Formula, Space group, System, Theory, Remark, Result
tetragonal Ni5Zn2Al3, "P4/mmm, no. 123", +2% (100) biaxial strain, LDA, -, cell volume per atom 11.4 Å3/atom
monoclinic Hf2CN, "C2, no. 5", +1.5% (001) biaxial strain, PBE, -, cell volume per atom 12.4 Å3/atom
rhombohedral PbSn, "R-3m, no. 166", starting from the CuPt-type structure, PW91, -, density of states N(E) averaged over approximately EF ± 0.2 eV 0.532 states/eV per atom
rhombohedral NbMo, "R-3m, no. 166", -, PBE, doubtful: it includes the strain energy of another functional's geometry, E_f 0.27 eV atom⁻¹
InBN2, R3m, -, PBEsol, doubtful, average ε∞ 8.042; static refractive index n(0) averaged over directions 2.836
tetragonal Pb2SnTiO6, "P4/mmm, no. 123", -, HSE06, -, computed band gap 3.07 eV
Ba2SrTi3O9, P4/mmm, "-4.5% uniaxial strain along [100], other dimensions held", PBEsol, doubtful, harmonic average of the effective mass of holes over crystal directions 1.148 m_e
tetragonal La2TiGaO6, "P4/mmm, no. 123", -, PBEsol, -, net spin moment 0.06 μB per atom
rhombohedral BiSbTe3, "R3m, no. 160", -, LDA (VWN), doubtful: the gap is so narrow that the bands may be crossed or inverted, computed band gap 0.04 eV
monoclinic CdSnCl4, "C2/m, no. 12", -, HSE06@PBE, -, computed smallest valence-to-conduction band gap at the same k-point 4.170 eV
Tl2VF5, Cmcm, -, PBE+U, -, net spin moment 0.00 μB per atom
orthorhombic TlNiVO4, "Pnma, no. 62", -, PBE+U, -, net spin moment 0.00 μB per atom
HfTiSi2, Cmmm, -, PBE, -, E_f -0.47 eV atom⁻¹
trigonal Lu2Ge2O5, "P-3m1, no. 164", -, rVV10, -, computed band gap 0.81 eV
InGaN2, Cm, -, LDA, -, E_f -0.45 eV atom⁻¹
AlCl3, -, "two-dimensional crystal, in-plane strain: -1%, biaxial", PBE, -, valence band maximum below the vacuum level 7.91 eV
sinoite (Si2N2O), -, uniaxially strained by +1.2% along [010], PBE0@PBE, -, computed smallest valence-to-conduction band gap at the same k-point 7.123 eV
tetragonal AgLiSe, "P4/mmm, no. 123", -, PET-OMAD-S (machine-learned potential), without LO-TO splitting, highest phonon wavenumber at q = 0 (without LO–TO splitting) 289 1/cm
orthorhombic Mn3FePd3Ni, "Imm2, no. 44", uniaxially strained by -1.5% along [100], PBEsol, not the ground state, "density of states N(E) averaged over approximately EF ± 0.2 eV 0.822 states/eV per atom; electron spin polarization in an energy window around EF -56.55 %; maximum spin magnetic moment on a single atom 3.613 μ_B; E_strained − E_unstrained 0.863 meV per atom; σ (uniaxial, tension positive) -1.298 GPa"
hexagonal Ca2SbH, "P-6m2, no. 187", at a pressure of 6 GPa, optB88-vdW, -, cell volume per atom 29.1 Å3/atom
hexagonal NiSe, P63/mmc, -, WC, -, density of states N(E) averaged over approximately EF ± 0.2 eV 0.629 states/eV per atom; Fermi velocity averaged over the Fermi surface 4.257 10⁵ m/s
Sn2STe, -, "two-dimensional crystal, in-plane strain: +1%, biaxial", PBEsol, -, conduction band minimum below the vacuum level 3.62 eV
tetragonal ScInAl2N4, "I-4, no. 82", -, GW (G0W0 from PBE), -, computed band gap 3.61 eV
SnGeS4, -, two-dimensional crystal, HSE06@PBE, -, conduction band minimum below the vacuum level 5.29 eV